Computed values

A Ga-on-Cd substitution (site 3 of 6) in trigonal ordered CdS0.5Se0.5 (P3m1, trigonal) (sublattice concentration 1/18) was studied in PW91 (remark: doubtful: the moment doesn't fit the electron count, so bands are partly filled on this k-mesh), where its total magnetization of the cell equals 0.555 Bohr magnetons and its maximum site-projected spin moment equals 0.088 Bohr magnetons.
Within DFT (PBE), a Sb-on-Ti substitution in geikielite (magnesium titanium trioxide) (R-3, rhombohedral) (sublattice concentration 1/8) is found to have a total magnetization of the cell of 1 Bohr magnetons and a maximum site-projected spin moment of 0.107 Bohr magnetons.
A Ti-on-W substitution in trigonal ordered W0.5Mo0.5SeTe (P3m1, trigonal) (sublattice concentration 1/4) was studied in DFT-LDA (remark: doubtful), where its total magnetization of the cell equals 0.344 Bohr magnetons and its maximum site-projected spin moment equals 0.077 Bohr magnetons.
Within rVV10, a neutral Cl vacancy in beta-MgCl2 (P-3m1) (under +1% of biaxial strain in the (0001) plane, 72-atom cell) is found to have a total magnetization of the cell of 1 Bohr magnetons and a maximum site-projected spin moment of 0.042 Bohr magnetons.
Within DFT (PBE), a neutral missing Sn atom in monoclinic SnSi2O6 (C2, monoclinic) (36 atoms per supercell) is found to have a total magnetization of the cell of 4 Bohr magnetons and a maximum site-projected spin moment of 0.482 Bohr magnetons.
A P-on-S substitution in orthorhombic ordered Cd0.5Hg0.5S0.5Se0.5 (Pmm2, orthorhombic) (sublattice concentration 1/8) was studied in r2SCAN+D3(BJ)-ATM (remark: doubtful), where its total magnetization of the cell equals 0.250 Bohr magnetons and its maximum site-projected spin moment equals 0.035 Bohr magnetons.
Within r2SCAN meta-GGA, Ni at a substitutional site in face-centered cubic platinum (12.5% Ni-doped) (remark: doubtful) is found to have a total magnetization of the cell of 2.981 Bohr magnetons.
Within LAK, Sb substituting for Se in Zn3SSeTe (P3m1) (1 in 4) (remark: doubtful: the moment doesn't fit the electron count, so bands are partly filled on this k-mesh) is found to have a total magnetization of the cell of 0.556 Bohr magnetons and a maximum site-projected spin moment of 0.131 Bohr magnetons.
Within PBE+D3(BJ), a Fe-on-Mo substitution in trigonal ordered W0.5Mo0.5S1.5Se0.5 (P3m1, trigonal) (sublattice concentration 1/4) is found to have a total magnetization of the cell of 2.001 Bohr magnetons and a maximum site-projected spin moment of 1.792 Bohr magnetons.
A neutral missing N atom (site 4 of 4) in α-trisilicon tetranitride (28 atoms per supercell) was studied in DFT-LDA, where its total magnetization of the cell equals 1 Bohr magnetons and its maximum site-projected spin moment equals 0.261 Bohr magnetons.
A Ge-on-In substitution (site 4 of 5) in trigonal In5GaP3As3 (P3m1, trigonal) (sublattice concentration 1/20) was studied in PBE+D3(BJ) (remark: doubtful), where its total magnetization of the cell equals 0.446 Bohr magnetons and its maximum site-projected spin moment equals 0.072 Bohr magnetons.
A Ga-on-Si substitution (site 4 of 4) in monoclinic HfSi2N4 (Pm, monoclinic) (25% Ga-doped) was studied in mBJ, where its total magnetization of the cell equals 1 Bohr magnetons and its maximum site-projected spin moment equals 0.483 Bohr magnetons.
A Pb-on-vanadium substitution in tetragonal zirconium vanadium nitride Zr3VN4 (P4/mmm, tetragonal) (sublattice concentration 1/4) was studied in DFT-LDA (remark: doubtful), where its total magnetization of the cell equals 1.484 Bohr magnetons.
A neutral Zr vacancy (site 2 of 2) in Zr2SiGeO8 (C2) (24-atom cell) was studied in SCAN, where its total magnetization of the cell equals 4 Bohr magnetons and its maximum site-projected spin moment equals 0.651 Bohr magnetons.
Within DFT-LDA, a C-on-N substitution (site 4 of 8) in monoclinic ordered Ge1.5Si1.5N4 (Pm, monoclinic) (sublattice concentration 1/16) is found to have a total magnetization of the cell of 1 Bohr magnetons and a maximum site-projected spin moment of 0.559 Bohr magnetons.
Within HSE06 hybrid DFT, Br substituting for Se (site 3 of 4) in W2SSe2Te (P3m1) (25% Br) (remark: doubtful) is found to have a total magnetization of the cell of 0.114 Bohr magnetons and a maximum site-projected spin moment of 0.065 Bohr magnetons.
Within AM05, a Sb-on-Se substitution in monoclinic manganese monoselenide (C2/m, monoclinic) (doped at 1 in 18, biaxially strained by +2% in the (11-20) plane) (remark: doubtful) is found to have a total magnetization of the cell of 0.001 Bohr magnetons and a maximum site-projected spin moment of 4.086 Bohr magnetons.
Within PBEsol0, a neutral Si vacancy in zinc-blende SiGe (F-43m) (54-atom cell) (remark: doubtful) is found to have a total magnetization of the cell of 2 Bohr magnetons.
Within WC, a neutral interstitial H atom in trigonal ordered In0.5Al0.5N (P3m1, trigonal) (36 atoms per supercell) (remark: doubtful) is found to have a total magnetization of the cell of 0.115 Bohr magnetons and a maximum site-projected spin moment of 0.027 Bohr magnetons.
Within r2SCAN+D3(BJ), a Sb-on-Sn substitution in monoclinic potassium tin arsenide K2SnAs2 (C2/c, monoclinic) (sublattice concentration 1/6) is found to have a total magnetization of the cell of 1 Bohr magnetons and a maximum site-projected spin moment of 0.091 Bohr magnetons.
Within DFT (PBEsol), a neutral missing N atom (site 8 of 8) in monoclinic ordered Ge0.5Si2.5N4 (Pm, monoclinic) (28 atoms per supercell) (remark: doubtful) is found to have a total magnetization of the cell of 0.458 Bohr magnetons and a maximum site-projected spin moment of 0.039 Bohr magnetons.
Within r2SCAN meta-GGA, a neutral N interstitial in tetragonal Hf2N2O (I4/mmm, tetragonal) (25 atoms per supercell) is found to have a total magnetization of the cell of 1 Bohr magnetons.
A Sb-on-Ge substitution (site 1 of 2) in trigonal ordered Sn0.5Ge0.5C (P3m1, trigonal) (25% Sb-doped) was studied in HSEsol (remark: doubtful), where its total magnetization of the cell equals 0.121 Bohr magnetons and its maximum site-projected spin moment equals 0.013 Bohr magnetons.
P substituting for O (site 1 of 4) in ScAlTa2O8 (Imm2) (1 in 24) was studied in RPBE, where its total magnetization of the cell equals 1 Bohr magnetons and its maximum site-projected spin moment equals 0.547 Bohr magnetons.
Within DFT (PBEsol), a Sb-on-Te substitution (site 1 of 4) in trigonal ordered Hg0.25Zn0.75S0.5Te0.5 (P3m1, trigonal) (sublattice concentration 1/12) (remark: doubtful) is found to have a total magnetization of the cell of 0.322 Bohr magnetons and a maximum site-projected spin moment of 0.031 Bohr magnetons.
Within BLYP, a neutral missing Ga atom (site 3 of 3) in trigonal indium gallium aluminum phosphide In2Ga3AlP6 (P3m1, trigonal) (36 atoms per supercell) (remark: doubtful) is found to have a total magnetization of the cell of 0.986 Bohr magnetons and a maximum site-projected spin moment of 0.380 Bohr magnetons.
Within RPBE, an Ag-on-Sn substitution in monoclinic SnGe2O6 (C2, monoclinic) (sublattice concentration 1/4) is found to have a total magnetization of the cell of 1 Bohr magnetons and a maximum site-projected spin moment of 0.267 Bohr magnetons.
A neutral missing Zn atom (site 1 of 2) in trigonal cadmium mercury zinc selenide Cd3HgZn2Se6 (P3m1, trigonal) (36 atoms per supercell) was studied in DFT (PBE) (remark: doubtful: the moment doesn't fit the electron count, so bands are partly filled on this k-mesh), where its total magnetization of the cell equals 0.847 Bohr magnetons and its maximum site-projected spin moment equals 0.081 Bohr magnetons.
Within DFT (PBE), a neutral missing S atom (site 3 of 3) in trigonal ordered WS1.5Te0.5 (P3m1, trigonal) (24 atoms per supercell) (remark: doubtful) is found to have a total magnetization of the cell of 0.115 Bohr magnetons and a maximum site-projected spin moment of 0.040 Bohr magnetons.
Within DFT (PBE), a neutral missing Cd atom in trigonal magnesium cadmium zinc oxide MgCdZnO3 (P3m1, trigonal) (24 atoms per supercell) is found to have a total magnetization of the cell of 2 Bohr magnetons and a maximum site-projected spin moment of 0.226 Bohr magnetons.
A Na-on-Ca substitution in rhombohedral Ca2SiCO6 (R32, rhombohedral) (12.5% Na-doped) was studied in DFT (PBE), where its total magnetization of the cell equals 0.998 Bohr magnetons and its maximum site-projected spin moment equals 0.098 Bohr magnetons.
An In-on-Si substitution in tetragonal Ge2SiN4 (I-42d, tetragonal) (sublattice concentration 1/4) was studied in DFT-LDA, where its total magnetization of the cell equals 1 Bohr magnetons and its maximum site-projected spin moment equals 0.126 Bohr magnetons.